Simulation summary

Si(110) slab with one H adsorbed on each Si atom of the top layer, reaction B2H6 → B2H5* + H* (opening one of the surface's Si-Si bonds), surface cell area 1.25 nm² | r2SCAN+rVV10 | length of the B-Si bond created by the reaction, measured in the product: 2.01 Å | length of the H-Si bond created by the reaction, measured in the product: 1.49 Å